At the r2SCAN+rVV10 level, SiCl4 adsorbed on bare Ge(100), with buckled dimers (p(2×2)) (1.28 nm² cell) shows a shortest distance from the molecule's Cl to the surface's Ge of 3.37 Å.